Formula; Space group; Method; Result
SrAcMgAsO6; P4/nmm; HSE06; "calculated direct gap E_g^dir 4.74 eV; calculated E_g (with SOC) 4.74 eV"
GdPaSn2V8O28; P-1; HSE06; calculated direct gap E_g^dir 4.20 eV